When SrMnPtO₆ (space group No. 149) (at 600 K) is calculated with DFT (r2SCAN), the lattice thermal conductivity is 3.0 W/(m K), the isotopically pure lattice thermal conductivity is 3.0 W/(m K), the lattice thermal conductivity in 100 nm grains is 2.5 W/(m K), the lattice thermal diffusivity is 1.0 mm²/s, the isochoric heat capacity is 2.88 MJ/(m³ K) and the heat capacity weighted anharmonic linewidth percent of frequency is 3.1.
When KHgI₃ (potassium triiodomercurate(II)) (space group No. 33) is calculated with r2SCAN+rVV10 (remark: without LO-TO splitting), the top optical phonon is 150 cm⁻¹.
We ran r2SCAN+rVV10 on HgIn4As4Se (space group R3m) (at 300 K) and found that its cubic forces at classical thermal displacements percent of harmonic is 20, its four phonon percent of heat carrying phonons scattering is 30 and its tunnelling percent of conductivity is 3.
We ran r2SCAN and r2SCAN+rVV10 on MgZnTe2 (space group I-42d) (remark: signs depend on the cell's orientation) and found that its electrons' part of the Pockels coefficient (r41) is -2.64 pm/V and its electrons' part of the Pockels coefficient (r63) is -2.67 pm/V.
When BaAg2Se2 (space group P-3m1) is calculated with HSE06 + SOC, the undoped Seebeck coefficient (a, 900 K) is -538 μV/K and the undoped Seebeck coefficient (c, 900 K) is -544 μV/K.
We ran r2SCAN+rVV10 on Sr₃Bi₂Te₂S₄ (space group No. 166) (at 600 K) and found that its lattice thermal conductivity (a) is 1.5 W/(m K) and its lattice thermal conductivity (b) is 1.5 W/(m K).
When δ1-molybdenum mononitride (at 300 K) is calculated with DFT (r2SCAN), the median free path (heat carriers) is 22 nm, the median speed (heat carriers) is 4.2 km/s and the median lifetime (heat carriers) is 5.1 ps.
When NiPdGe (space group P4/nmm) is calculated with DFT (r2SCAN), the mean linear thermal expansion (1000 K) is 13.0 ppm/K and the mean linear thermal expansion (1300 K) is 13.0 ppm/K.